Relaxed structures from a DFT study of Mn on Ga's site in Ga3AlP4 (P-43m)

They can include metastable forms and reference structures, such as a clean host or a free molecule. Learned potentials proposed many of the starting structures, and made any amorphous part.

A periodic cell (Al6Ga17MnP24, charge +4), relaxed in r2SCAN:
48
Lattice="-5.4595 -5.4595 5.4595 -5.4595 5.4595 5.4595 -5.4595 0 -10.9189" pbc="T T T"
P -6.701 1.502 -6.941
Ga -8.147 -2.664 -5.502
Al -10.881 -0.007 -5.462
Al -5.392 -0.012 -5.45
Ga -8.218 2.795 -5.427
P -6.804 -1.352 -4.105
P -9.542 1.351 -4.102
P -12.275 4.077 -4.093
P -9.677 -3.948 -3.965
P -12.192 -1.45 -3.965
Ga -8.148 0.016 -2.772
Mn -10.916 -2.709 -2.723
Ga -2.722 -0.026 -2.729
Ga -10.911 2.722 -2.736
Ga -5.465 2.72 -2.706
P -9.645 -1.441 -1.473
P -6.809 -4.066 -1.383
P -4.09 -1.367 -1.368
P -12.291 1.359 -1.358
P -6.826 1.352 -1.353
P -9.556 4.075 -1.367
Ga -8.155 -2.765 0.021
Al -10.953 -0.006 0.005
Al -5.454 -0.012 -0.005
Al -0.062 -0.002 -0.011
Ga -8.178 2.707 0.016
P -9.536 1.335 1.349
P -9.558 -4.067 1.371
P -12.286 -1.353 1.382
P -6.822 -1.355 1.353
P -4.096 1.389 1.389
P -6.823 4.088 1.367
Ga -5.445 -2.731 2.698
Ga -8.189 -0.026 2.731
Ga -2.745 -0.034 2.661
Ga -10.879 2.715 2.706
Ga -13.62 -0.03 2.804
Ga -5.494 2.711 2.752
P -6.814 -4.058 4.081
P -9.556 -1.358 4.104
P -4.091 -1.354 4.084
P -6.839 1.333 4.113
P -4.119 4.111 4.112
Ga -8.225 -2.768 5.426
Ga -8.2 2.708 5.441
Al -10.927 -0.013 5.458
P -9.55 1.352 6.81
Ga -8.233 0.016 8.231

A periodic cell (Al6Ga17MnP24, charge +4, atomic moments summing to 3.5 μB), relaxed in r2SCAN:
48
Lattice="-5.4595 -5.4595 5.4595 -5.4595 5.4595 5.4595 -5.4595 0 -10.9189" pbc="T T T"
P -6.811 1.407 -6.871
P -9.549 -1.356 -6.827
Ga -8.167 -2.701 -5.48
Al -10.874 0.002 -5.454
Al -5.413 0.013 -5.479
Ga -8.201 2.765 -5.45
P -6.809 -1.345 -4.115
P -9.541 1.383 -4.1
P -9.576 -4.033 -4.037
P -12.254 -1.399 -4.048
Ga -8.165 0.014 -2.791
Mn -10.924 -2.718 -2.721
Ga -13.666 0.012 -2.681
Ga -2.722 -0.008 -2.734
Ga -10.916 2.731 -2.733
Ga -5.457 2.723 -2.723
P -9.573 -1.407 -1.41
P -4.096 -1.377 -1.361
P -12.284 1.375 -1.361
P -6.838 1.353 -1.361
P -9.549 4.091 -1.368
P -15.03 -1.335 -1.341
Ga -8.169 -2.77 0.001
Al -10.946 -0.006 -0.01
Al -5.461 -0.01 -0.014
Al -0.042 0.022 0.021
Ga -8.184 2.721 -0.018
P -9.557 -4.084 1.378
P -12.287 -1.351 1.375
P -6.838 -1.37 1.362
P -1.37 -1.369 1.369
P -9.545 1.342 1.354
P -4.118 1.373 1.371
P -6.838 4.081 1.38
Ga -5.448 -2.741 2.714
Ga -8.173 -0.016 2.729
Ga -2.741 -0.012 2.678
Ga -10.899 2.717 2.707
Ga -5.466 2.725 2.746
Ga -13.634 -0.008 2.773
P -6.837 -4.08 4.087
P -9.551 -1.368 4.109
P -6.836 1.346 4.113
P -12.261 1.371 4.1
Ga -8.194 -2.762 5.458
Al -10.912 -0.013 5.464
Ga -8.177 2.72 5.457
P -9.542 1.355 6.83

A periodic cell (Al6Ga17MnP24, charge +2, atomic moments summing to 2.3 μB), relaxed in r2SCAN:
48
Lattice="-5.4595 -5.4595 5.4595 -5.4595 5.4595 5.4595 -5.4595 0 -10.9189" pbc="T T T"
P -6.802 1.405 -6.865
Ga -8.171 -2.681 -5.476
Al -10.878 0.008 -5.465
Al -5.407 0.012 -5.466
Ga -8.201 2.778 -5.447
P -12.256 -1.399 -4.056
P -6.809 -1.349 -4.112
P -9.541 1.373 -4.1
P -9.583 -4.042 -4.042
Ga -8.162 0.017 -2.776
Mn -10.923 -2.716 -2.723
Ga -13.673 0.017 -2.683
Ga -2.727 -0.013 -2.731
Ga -10.914 2.739 -2.73
Ga -5.457 2.722 -2.712
P -9.58 -1.401 -1.4
P -4.093 -1.37 -1.37
P -12.29 1.377 -1.361
P -6.835 1.351 -1.363
P -9.543 4.087 -1.363
Ga -8.164 -2.776 0.015
Al -10.956 0.009 0.005
Al -5.463 -0.014 -0.008
Al -0.048 0.013 0.009
Ga -8.181 2.719 0.008
P -9.543 1.342 1.35
P -9.55 -4.086 1.377
P -12.283 -1.36 1.376
P -6.833 -1.364 1.357
P -4.111 1.367 1.366
P -6.822 4.088 1.369
Ga -5.454 -2.738 2.711
Ga -8.185 -0.009 2.73
Ga -2.738 -0.008 2.68
Ga -10.899 2.724 2.712
Ga -5.475 2.723 2.742
Ga -13.633 -0.007 2.778
P -6.822 -4.086 4.083
P -9.54 -1.363 4.102
P -4.091 -1.361 4.087
P -6.827 1.344 4.112
P -12.261 1.369 4.091
P -4.111 4.11 4.113
Ga -8.207 -2.773 5.442
Ga -8.194 2.72 5.45
Al -10.913 -0.013 5.468
P -9.539 1.351 6.82
P -6.828 4.084 6.824

A periodic cell (Al6Ga17MnP24, atomic moments summing to 3.7 μB), relaxed in r2SCAN with forces of up to 0.14 eV/Å left:
48
Lattice="-5.4595 -5.4595 5.4595 -5.4595 5.4595 5.4595 -5.4595 0 -10.9189" pbc="T T T"
P -6.818 -1.344 -9.545
P -9.523 -1.359 -6.828
P -6.855 1.436 -6.796
Ga -8.132 -2.73 -5.501
Al -10.917 -0.036 -5.452
Al -5.448 0.042 -5.472
Al -10.925 -5.417 -5.449
Ga -8.242 2.735 -5.419
P -9.521 -4.028 -4.121
P -6.799 -1.356 -4.115
P -9.573 1.339 -4.072
Mn -10.917 -2.725 -2.729
Ga -8.191 -0.039 -2.731
Ga -2.727 -0.015 -2.73
Ga -10.917 2.734 -2.729
Ga -5.477 2.725 -2.739
P -6.804 -4.085 -1.352
P -4.09 -1.37 -1.358
P -12.26 1.338 -1.388
P -6.836 1.353 -1.372
P -9.553 4.116 -1.374
P -9.524 -1.425 -1.325
Ga -8.146 -2.739 0.045
Al -10.916 -0.032 -0.003
Al -5.465 -0.003 -0.001
Ga -8.194 2.732 -0.012
P -9.543 -4.092 1.379
P -12.307 -1.361 1.372
P -6.801 -1.361 1.387
P -9.549 1.355 1.353
P -4.11 1.372 1.352
P -6.824 4.087 1.36
Ga -5.435 -2.73 2.738
Ga -13.644 0.042 2.732
Ga -8.188 -0.001 2.73
Ga -2.725 0.042 2.724
Ga -10.905 2.729 2.723
Ga -5.468 2.725 2.737
P -6.829 -4.09 4.079
P -9.575 -1.362 4.075
P -6.823 1.352 4.11
P -4.12 4.103 4.113
Ga -8.228 -2.74 5.412
Al -10.911 -0.001 5.463
Ga -8.179 2.733 5.47
P -6.858 -1.427 6.791
P -9.538 1.357 6.831
Ga -8.187 -0.036 8.188

A periodic cell (Al6Ga17MnP24, charge -2, atomic moments summing to 3.9 μB), relaxed in r2SCAN with forces of up to 0.18 eV/Å left:
48
Lattice="-5.4595 -5.4595 5.4595 -5.4595 5.4595 5.4595 -5.4595 0 -10.9189" pbc="T T T"
Ga -8.174 -0.011 -8.152
P -9.564 -1.374 -6.809
P -6.818 1.352 -6.811
Ga -8.196 -2.767 -5.45
Al -5.476 -0.002 -5.459
Ga -8.179 2.694 -5.47
P -9.561 -4.101 -4.103
P -6.823 -1.377 -4.092
P -9.557 1.361 -4.09
Mn -10.92 -2.722 -2.724
Ga -5.465 -2.731 -2.726
Ga -8.189 -0.006 -2.709
Ga -2.729 0.004 -2.729
Ga -10.918 2.716 -2.73
P -4.101 -1.354 -1.364
P -12.276 1.359 -1.368
P -6.805 1.377 -1.365
P -9.557 4.091 -1.361
P -9.538 -1.354 -1.347
Ga -8.184 -2.704 -0.006
Al -16.355 -0.001 0
Al -10.896 -0.004 -0.009
Al -5.449 0.013 0.009
Ga -8.184 2.737 -0.004
P -9.545 -4.099 1.358
P -12.27 -1.374 1.35
P -6.811 -1.348 1.376
P -9.55 1.375 1.37
P -4.08 1.359 1.372
P -6.817 4.104 1.368
Ga -10.908 -2.723 2.713
Ga -5.465 -2.724 2.746
Ga -13.66 -0.008 2.689
Ga -8.189 0.005 2.73
Ga -5.45 2.729 2.725
P -6.827 -4.1 4.101
P -9.566 -1.348 4.09
P -12.293 1.358 4.088
P -6.823 1.374 4.089
P -4.09 4.084 4.091
Ga -8.186 -2.705 5.464
Al -10.928 0.014 5.454
Al -5.477 -0.004 5.469
Ga -8.19 2.737 5.461
P -6.83 -1.358 6.806
P -9.568 1.377 6.824
P -6.817 4.09 6.819
Ga -8.181 -0.006 8.163

A periodic cell (Al6Ga17MnP24, charge -1, atomic moments summing to 4.3 μB), relaxed in r2SCAN:
48
Lattice="-5.4595 -5.4595 5.4595 -5.4595 5.4595 5.4595 -5.4595 0 -10.9189" pbc="T T T"
Ga -8.188 -0.012 -8.165
P -9.563 -1.377 -6.813
P -6.843 1.337 -6.805
Ga -8.186 -2.754 -5.456
Al -5.479 -0.005 -5.459
Ga -8.188 2.705 -5.463
P -9.533 -4.119 -4.112
P -6.822 -1.375 -4.084
P -9.556 1.361 -4.088
P -4.088 1.359 -4.101
Mn -10.92 -2.723 -2.728
Ga -5.464 -2.73 -2.718
Ga -8.186 -0.002 -2.714
Ga -2.728 0.001 -2.73
Ga -10.917 2.724 -2.73
P -6.831 -4.096 -1.362
P -4.095 -1.361 -1.359
P -12.276 1.361 -1.372
P -6.809 1.376 -1.366
P -9.551 4.095 -1.363
P -9.527 -1.338 -1.338
Ga -8.187 -2.706 0.003
Al -16.355 -0.004 0.003
Al -10.9 0.002 -0.003
Al -5.454 0.011 0.006
Ga -8.188 2.729 -0.003
P -12.271 -1.377 1.354
P -6.811 -1.357 1.376
P -9.553 1.377 1.375
P -4.082 1.364 1.363
P -6.821 4.098 1.36
Ga -10.909 -2.73 2.716
Ga -5.465 -2.731 2.743
Ga -13.645 -0.01 2.706
Ga -8.186 0.008 2.73
Ga -5.45 2.73 2.718
P -6.826 -4.102 4.101
P -9.562 -1.355 4.084
P -6.819 1.378 4.084
P -4.092 4.086 4.085
Ga -8.187 -2.707 5.455
Al -10.921 0.01 5.456
Al -5.474 0.002 5.463
Ga -8.186 2.729 5.461
P -6.847 -1.338 6.796
P -9.564 1.376 6.825
P -6.823 4.093 6.823
Ga -8.188 -0.002 8.172

A periodic cell (Al12Ga35MnP48, atomic moments summing to 3.7 μB), relaxed in r2SCAN:
96
Lattice="5.4595 10.9189 5.4595 5.4595 5.4595 -10.9189 -5.4595 10.9189 -5.4595" pbc="T T T"
P 1.352 17.691 -15.018
Ga 2.727 10.923 -13.649
P 1.366 15.007 -12.284
P 4.088 17.746 -12.281
Ga 2.735 8.215 -10.92
Al 0 10.921 -10.92
Al 5.445 10.927 -10.916
Ga 2.731 13.649 -10.918
Al 0.011 16.372 -10.91
Al 5.456 16.382 -10.92
Ga 2.725 19.13 -10.921
P 4.085 9.566 -9.562
P 1.354 12.292 -9.551
P 6.818 12.284 -9.553
P 4.093 15.016 -9.553
P 1.369 17.748 -9.554
P 4.1 20.475 -9.551
P -1.372 15.013 -9.547
Ga 0.006 8.19 -8.192
Mn 5.468 8.192 -8.192
Ga 2.738 10.934 -8.204
Ga 8.181 10.927 -8.177
Ga -0.008 13.656 -8.182
Ga 5.459 13.651 -8.187
Ga 2.727 16.381 -8.187
Ga 0.001 19.107 -8.19
Ga 5.459 19.113 -8.188
Ga 2.73 21.839 -8.193
Ga 5.458 24.567 -8.19
P 4.103 6.785 -6.825
P 1.372 9.563 -6.835
P 6.825 9.57 -6.804
P -1.376 12.282 -6.815
P 4.099 12.286 -6.821
P 1.363 15.014 -6.82
P 6.825 15.017 -6.825
P 4.099 17.742 -6.824
P 9.552 17.746 -6.823
P 1.364 20.474 -6.826
P 6.819 20.479 -6.831
P 4.094 23.203 -6.824
Ga 2.73 2.731 -5.462
Al 0.002 5.464 -5.465
Ga -2.73 8.191 -5.462
Ga 2.756 8.203 -5.481
Al 0.004 10.918 -5.46
Al 5.479 10.932 -5.455
Ga 2.731 13.646 -5.458
Ga 8.188 13.647 -5.461
Al -0.009 16.372 -5.456
Al 5.464 16.38 -5.456
Ga 2.731 19.106 -5.462
Ga -2.754 13.647 -5.443
P 1.377 6.829 -4.109
P -1.356 9.55 -4.099
P 4.102 9.562 -4.096
P 1.362 12.287 -4.094
P 6.822 12.299 -4.085
P -1.38 15.013 -4.088
P 4.094 15.016 -4.095
P 9.552 15.008 -4.099
P 1.363 17.74 -4.101
P 6.829 17.75 -4.102
P 4.095 20.475 -4.096
Ga 2.728 5.465 -2.727
Ga 0.011 8.194 -2.738
Ga -2.726 10.911 -2.733
Ga 2.732 10.922 -2.73
Ga -0.008 13.647 -2.727
Ga 5.457 13.653 -2.726
Ga 2.729 16.379 -2.729
Ga 8.189 16.374 -2.741
Ga -0.002 19.104 -2.74
Ga 2.728 21.839 -2.733
P 1.354 4.098 -1.363
P -1.36 6.83 -1.374
P 4.093 6.826 -1.36
P 1.365 9.558 -1.365
P 4.093 12.287 -1.361
P 1.362 15.016 -1.368
P 6.821 15.014 -1.364
P -1.361 17.749 -1.365
P 4.096 17.748 -1.368
P 1.364 20.465 -1.381
Ga 2.726 8.189 0.002
Al 5.46 10.919 -0.002
Ga 2.728 13.653 0.001
Al -0.002 16.379 0
Al -0.002 21.821 -0.016
P 4.093 9.556 1.361
P 1.363 12.287 1.363
P 6.821 12.287 1.362
P 4.095 15.02 1.364
P 1.364 17.746 1.36
Ga 2.73 10.923 2.73
Ga 5.455 13.648 2.73

A periodic cell (Al12Ga35MnP48, charge -1, atomic moments summing to 4.3 μB), relaxed in r2SCAN:
96
Lattice="5.4595 10.9189 5.4595 5.4595 5.4595 -10.9189 -5.4595 10.9189 -5.4595" pbc="T T T"
Ga 2.73 10.922 -13.645
Ga 0 13.657 -13.648
Ga 2.729 21.836 -13.628
P 1.364 15.025 -12.287
P 4.09 17.743 -12.283
Ga 2.736 8.213 -10.912
Al 0.003 10.917 -10.92
Al 5.434 10.906 -10.911
Ga 2.723 13.65 -10.926
Al -0.027 16.377 -10.923
Ga 2.727 19.132 -10.924
Al 5.459 21.837 -10.917
P 4.076 9.571 -9.565
P 1.356 12.293 -9.56
P 4.091 15.015 -9.556
P 1.359 17.745 -9.569
P 6.817 17.739 -9.556
P -1.368 15.007 -9.542
P 4.102 20.475 -9.546
Ga 2.727 5.459 -8.163
Ga 0.008 8.185 -8.19
Mn 5.464 8.167 -8.186
Ga -2.722 10.921 -8.188
Ga 2.731 10.916 -8.211
Ga -0.001 13.644 -8.195
Ga 5.458 13.642 -8.191
Ga 2.722 16.384 -8.196
Ga 5.46 19.111 -8.188
Ga 2.73 21.841 -8.19
P 4.064 6.796 -6.795
P 1.371 9.553 -6.827
P 6.847 9.576 -6.81
P -1.345 12.281 -6.832
P 4.097 12.276 -6.824
P 1.364 15.012 -6.83
P 6.824 15.015 -6.828
P 4.099 17.737 -6.826
P 9.557 17.742 -6.812
P 1.363 20.471 -6.827
P 6.817 20.473 -6.833
P 4.097 23.204 -6.822
Ga 2.728 2.73 -5.455
Al 0 5.457 -5.451
Ga -2.727 8.19 -5.461
Ga 2.727 8.164 -5.46
Al -5.432 10.918 -5.456
Al 0.005 10.908 -5.465
Al 5.484 10.909 -5.466
Ga -2.727 13.623 -5.461
Ga 2.732 13.642 -5.466
Ga 8.196 13.653 -5.454
Al -0.004 16.366 -5.461
Al 5.465 16.377 -5.454
Ga 2.732 19.103 -5.463
P 1.353 6.822 -4.081
P -1.35 9.543 -4.098
P 4.093 9.554 -4.103
P -4.064 12.257 -4.126
P 1.362 12.282 -4.099
P 6.819 12.293 -4.091
P -1.371 15.014 -4.097
P 4.093 15.012 -4.095
P 9.554 15.025 -4.093
P 1.36 17.74 -4.105
P 6.829 17.742 -4.098
P 4.095 20.471 -4.098
Ga -2.727 10.919 -2.755
Ga -0.002 2.727 -2.721
Ga 2.722 5.453 -2.725
Ga -0.005 8.183 -2.729
Ga 5.456 8.185 -2.738
Ga 2.73 10.912 -2.734
Ga -0.008 13.644 -2.732
Ga 5.457 13.645 -2.724
Ga 2.729 16.379 -2.732
Ga 0.006 19.107 -2.732
P 1.363 4.092 -1.357
P -1.363 6.83 -1.365
P 4.096 6.822 -1.363
P 1.361 9.553 -1.367
P 4.091 12.279 -1.364
P 1.363 15.014 -1.368
P 6.807 15.005 -1.359
P 4.097 17.739 -1.365
P -1.352 17.754 -1.364
P 1.369 20.467 -1.381
Ga 2.724 8.183 0.002
Al -0.007 10.918 -0.006
Al 5.459 10.914 0
Ga 2.725 13.644 0.001
P 1.36 6.817 1.361
P 4.093 9.553 1.362
P 6.819 12.282 1.364
P 4.09 15.011 1.365
P 1.363 17.746 1.362
Ga 2.736 10.924 2.735

A periodic cell (Al12Ga35MnP48, charge +1, atomic moments summing to 3 μB), relaxed in r2SCAN:
96
Lattice="5.4595 10.9189 5.4595 5.4595 5.4595 -10.9189 -5.4595 10.9189 -5.4595" pbc="T T T"
P 1.379 17.767 -14.987
Ga 0.001 13.657 -13.649
P 1.371 15.018 -12.284
P 4.089 23.198 -12.28
Al 5.444 5.486 -10.907
Al 5.451 10.914 -10.92
Ga 2.733 13.654 -10.917
Al 0.018 16.39 -10.918
Ga 2.762 19.098 -10.891
P 4.073 9.539 -9.561
P 1.36 12.288 -9.557
P 6.817 12.276 -9.553
P -1.367 15.024 -9.56
P 6.82 23.209 -9.555
P 4.099 15.013 -9.549
P 1.374 17.743 -9.543
P 4.106 20.479 -9.543
Ga 2.729 5.479 -8.208
Mn 5.449 8.217 -8.195
Ga 2.718 10.928 -8.191
Ga 5.461 13.646 -8.187
Ga 0.001 13.667 -8.192
Ga 2.736 16.376 -8.181
Ga 0.004 19.107 -8.185
Ga 5.461 19.107 -8.188
Ga 2.727 21.838 -8.189
P 4.106 6.843 -6.817
P 6.85 9.503 -6.812
P 1.356 9.56 -6.827
P -1.368 12.286 -6.829
P 4.099 12.275 -6.827
P 1.368 15.013 -6.821
P 6.825 15.016 -6.827
P 4.099 17.745 -6.822
P 9.549 17.757 -6.825
P 1.363 20.476 -6.824
P 6.813 20.487 -6.839
P 4.096 23.208 -6.83
Ga 2.734 2.736 -5.467
Ga -2.738 8.196 -5.457
Ga 2.718 8.215 -5.452
Al -0.003 10.931 -5.454
Al 5.452 10.898 -5.47
Ga 2.732 13.646 -5.459
Ga -2.72 13.676 -5.469
Ga 8.185 13.65 -5.465
Al 0.009 16.386 -5.457
Al 5.458 16.378 -5.462
Ga 2.731 19.112 -5.461
Ga 8.167 19.127 -5.483
Al 5.453 21.842 -5.461
P 1.36 6.823 -4.098
P -1.363 9.556 -4.098
P 4.095 9.553 -4.087
P 1.369 12.284 -4.095
P 6.825 12.275 -4.11
P -1.354 15.014 -4.094
P 4.095 15.016 -4.096
P 9.551 15.02 -4.096
P 1.365 17.755 -4.091
P 6.818 17.757 -4.104
P 4.088 20.481 -4.093
Ga -2.728 5.466 -2.733
Ga 2.736 5.47 -2.732
Ga 0.002 8.2 -2.726
Ga -2.715 10.925 -2.716
Ga 2.733 10.927 -2.724
Ga 0.007 13.646 -2.725
Ga 5.46 13.647 -2.742
Ga -2.73 16.371 -2.742
Ga 2.728 16.384 -2.73
Ga -0.01 19.115 -2.729
Ga 5.452 19.113 -2.732
Ga 2.721 21.847 -2.733
P 1.361 4.101 -1.371
P -1.362 6.824 -1.363
P 4.098 6.823 -1.361
P 1.372 9.553 -1.362
P -1.345 12.278 -1.355
P 4.101 12.291 -1.363
P 1.368 15.017 -1.368
P 6.83 15.023 -1.374
P 4.09 17.752 -1.366
P 1.356 20.49 -1.356
Ga 2.731 8.184 0.001
Al 0.013 10.913 0.01
Al 5.462 10.922 -0.002
Ga 2.73 13.652 0
Al 0.003 16.376 0
Al 5.455 16.384 -0.01
P 4.092 9.557 1.362
P 1.37 12.287 1.367
P 6.821 12.295 1.358
P 4.096 15.02 1.36
Ga 2.732 10.92 2.73
Ga 5.457 13.654 2.725

A periodic cell (Al6Ga17MnP24, charge +2, net moment 2 μB), relaxed in HSE06:
48
Lattice="-5.4595 -5.4595 5.4595 -5.4595 5.4595 5.4595 -5.4595 0 -10.9189" pbc="T T T"
P -6.858 1.353 -6.806
Ga -8.157 -2.681 -5.481
Al -10.875 0.014 -5.475
Al -5.401 0.004 -5.456
Ga -8.218 2.777 -5.439
P -9.531 -4.092 -4.099
P -6.803 -1.351 -4.106
P -9.552 1.371 -4.091
Ga -8.155 0.024 -2.775
Mn -10.925 -2.725 -2.718
Ga -13.677 0.02 -2.684
Ga -2.728 -0.018 -2.731
Ga -10.914 2.748 -2.728
Ga -5.45 2.726 -2.713
P -9.53 -1.353 -1.35
P -4.094 -1.367 -1.364
P -12.283 1.375 -1.369
P -6.827 1.359 -1.365
P -9.539 4.089 -1.361
Ga -8.155 -2.778 0.021
Al -10.959 0.018 0.014
Al -5.467 -0.013 -0.011
Al -0.056 0.007 0
Ga -8.177 2.719 0.007
P -9.546 -4.088 1.378
P -12.281 -1.368 1.373
P -6.829 -1.36 1.361
P -9.544 1.349 1.354
P -4.118 1.363 1.359
P -6.821 4.093 1.363
Ga -5.459 -2.737 2.712
Ga -8.183 -0.004 2.729
Ga -2.748 -0.01 2.678
Ga -10.899 2.724 2.723
Ga -5.477 2.725 2.733
Ga -13.625 -0.008 2.778
P -6.827 -4.089 4.078
P -9.542 -1.357 4.097
P -4.092 -1.369 4.088
P -12.255 1.361 4.098
P -6.825 1.351 4.109
P -4.118 4.108 4.109
Ga -8.216 -2.777 5.434
Ga -8.196 2.72 5.45
Al -10.908 -0.014 5.47
P -6.844 -1.356 6.812
P -9.544 1.357 6.821
P -6.832 4.085 6.823

A periodic cell (Al6Ga17MnP24, charge +1, net moment 3 μB), relaxed in HSE06:
48
Lattice="-5.4595 -5.4595 5.4595 -5.4595 5.4595 5.4595 -5.4595 0 -10.9189" pbc="T T T"
P -6.827 -1.346 -9.539
P -9.555 -1.373 -6.814
P -6.899 1.397 -6.802
Ga -8.137 -2.717 -5.492
Al -5.423 0.036 -5.485
Al -10.941 -5.422 -5.434
Al -10.897 -0.018 -5.437
Ga -8.237 2.75 -5.428
P -9.47 -4.07 -4.11
P -6.792 -1.346 -4.13
P -9.566 1.365 -4.076
Ga -8.151 0.009 -2.773
Mn -10.914 -2.778 -2.737
Ga -2.723 -0.019 -2.728
Ga -10.918 2.745 -2.729
P -9.505 -1.364 -1.371
P -4.092 -1.37 -1.36
P -12.269 1.365 -1.385
P -6.828 1.369 -1.375
P -9.542 4.112 -1.383
Ga -8.148 -2.772 0.001
Al -10.943 -0.014 -0.017
Al -5.476 -0.009 -0.013
Ga -8.195 2.731 -0.008
P -9.551 1.344 1.344
P -9.531 -4.092 1.367
P -12.276 -1.378 1.361
P -6.829 -1.366 1.364
P -4.134 1.354 1.365
P -6.82 4.085 1.362
Ga -10.905 -2.739 2.723
Ga -5.468 -2.732 2.735
Ga -13.606 0 2.735
Ga -8.19 -0.005 2.73
Ga -2.76 0.004 2.718
Ga -10.9 2.735 2.711
Ga -5.472 2.73 2.748
P -6.838 -4.086 4.098
P -9.551 -1.368 4.096
P -6.823 1.34 4.117
P -12.239 1.357 4.092
P -4.126 4.112 4.125
Ga -8.225 -2.766 5.459
Al -10.901 -0.008 5.474
Ga -8.179 2.732 5.465
P -6.882 -1.364 6.848
P -9.552 1.377 6.833
Ga -8.231 0.016 8.226

A periodic cell (Al6Ga17MnP24, net moment 4 μB), relaxed in HSE06:
48
Lattice="-5.4595 -5.4595 5.4595 -5.4595 5.4595 5.4595 -5.4595 0 -10.9189" pbc="T T T"
P -6.808 -1.338 -9.552
Ga -8.183 0.029 -8.192
P -9.534 -1.355 -6.82
P -6.878 1.418 -6.775
Al -10.909 -5.424 -5.457
Ga -8.128 -2.731 -5.511
Al -5.457 0.037 -5.464
Ga -8.248 2.736 -5.409
P -9.498 -4.047 -4.143
P -6.807 -1.36 -4.11
P -9.584 1.332 -4.072
Mn -10.915 -2.731 -2.728
Ga -8.191 -0.033 -2.728
Ga -2.725 -0.008 -2.729
Ga -10.916 2.738 -2.731
Ga -5.479 2.724 -2.744
P -4.082 -1.368 -1.354
P -12.247 1.334 -1.389
P -6.831 1.352 -1.369
P -9.563 4.121 -1.369
P -9.503 -1.414 -1.307
Al -10.903 -0.028 -0.002
Al -5.459 -0.002 0
Ga -8.199 2.733 -0.017
Ga -8.135 -2.74 0.05
P -9.545 -4.093 1.374
P -12.297 -1.358 1.364
P -6.794 -1.356 1.393
P -9.553 1.364 1.358
P -4.105 1.366 1.358
P -6.829 4.089 1.356
Ga -5.436 -2.731 2.743
Ga -13.648 0.029 2.726
Ga -8.189 0.004 2.73
Ga -10.906 2.736 2.73
Ga -5.467 2.73 2.73
P -6.825 -4.092 4.088
P -9.583 -1.358 4.068
P -12.269 1.368 4.098
P -6.821 1.36 4.105
P -4.11 4.098 4.104
Ga -8.237 -2.74 5.408
Al -10.918 0 5.46
Al -5.473 -0.034 5.468
Ga -8.175 2.733 5.476
P -6.88 -1.418 6.78
P -9.547 1.357 6.828
Ga -8.187 -0.027 8.185

A periodic cell (Al6Ga17MnP24, charge -1, net moment 5 μB), relaxed in HSE06:
48
Lattice="-5.4595 -5.4595 5.4595 -5.4595 5.4595 5.4595 -5.4595 0 -10.9189" pbc="T T T"
P -6.818 -1.355 -9.551
Ga -8.195 -0.015 -8.159
P -9.564 -1.379 -6.8
P -6.851 1.318 -6.791
Ga -8.182 -2.762 -5.454
Al -5.483 -0.01 -5.451
Ga -8.193 2.696 -5.465
P -9.525 -4.139 -4.126
P -6.827 -1.378 -4.078
P -9.562 1.358 -4.086
Mn -10.918 -2.727 -2.728
Ga -5.468 -2.727 -2.709
Ga -8.183 0.005 -2.708
Ga -2.727 0 -2.73
Ga -10.917 2.725 -2.73
P -6.833 -4.103 -1.36
P -4.093 -1.36 -1.353
P -12.271 1.358 -1.373
P -6.801 1.381 -1.365
P -9.556 4.104 -1.366
P -9.516 -1.325 -1.325
Ga -8.184 -2.705 0.003
Al -16.351 -0.01 -0.007
Al -10.894 0.006 0.001
Al -5.458 0.006 0.008
Ga -8.193 2.734 -0.009
P -12.271 -1.38 1.342
P -9.545 -4.102 1.355
P -6.813 -1.36 1.383
P -9.558 1.387 1.379
P -4.081 1.357 1.359
P -6.821 4.1 1.354
Ga -10.909 -2.727 2.708
Ga -13.64 -0.015 2.699
Ga -8.187 0.014 2.73
Ga -5.446 2.733 2.709
Ga -5.465 -2.728 2.751
P -6.828 -4.102 4.105
P -9.562 -1.36 4.077
P -6.816 1.387 4.08
P -4.087 4.083 4.078
Ga -8.189 -2.705 5.456
Al -10.917 0.007 5.452
Al -5.48 0.007 5.46
Ga -8.181 2.734 5.468
P -6.856 -1.326 6.785
P -9.572 1.381 6.825
Ga -8.19 0.005 8.167

A periodic cell (Al6Ga17MnP24, charge +4), relaxed in HSE06:
48
Lattice="-5.4595 -5.4595 5.4595 -5.4595 5.4595 5.4595 -5.4595 0 -10.9189" pbc="T T T"
P -6.695 1.504 -6.935
Ga -8.151 -2.656 -5.499
Al -10.878 -0.008 -5.457
Al -5.394 -0.014 -5.45
Ga -8.213 2.799 -5.431
P -6.802 -1.352 -4.104
P -9.532 1.356 -4.111
P -12.274 4.074 -4.091
P -9.676 -3.943 -3.953
P -12.186 -1.451 -3.965
Ga -8.155 0.011 -2.775
Mn -10.923 -2.713 -2.721
Ga -13.685 0.006 -2.69
Ga -2.728 -0.024 -2.724
Ga -10.911 2.713 -2.742
Ga -5.468 2.717 -2.692
P -9.649 -1.443 -1.483
P -6.804 -4.064 -1.389
P -4.083 -1.371 -1.362
P -12.297 1.366 -1.357
P -9.563 4.073 -1.364
P -6.83 1.342 -1.348
Ga -8.17 -2.767 0.004
Al -10.956 -0.011 -0.013
Al -5.444 -0.01 -0.006
Al -0.071 0.004 0.001
Ga -8.176 2.695 0.017
P -6.826 -1.358 1.33
P -9.543 1.32 1.336
P -9.564 -4.06 1.375
P -12.276 -1.348 1.382
P -4.095 1.397 1.398
P -6.829 4.094 1.373
Ga -5.445 -2.725 2.686
Ga -8.182 -0.03 2.725
Ga -2.744 -0.038 2.656
Ga -10.868 2.717 2.705
Ga -13.621 -0.034 2.808
Ga -5.497 2.71 2.762
P -6.814 -4.045 4.084
P -9.551 -1.348 4.109
P -4.094 -1.345 4.081
P -6.838 1.321 4.111
Ga -8.23 -2.767 5.429
Ga -8.187 2.707 5.448
Al -10.933 -0.015 5.46
P -9.545 1.347 6.81
P -9.584 -1.331 9.581
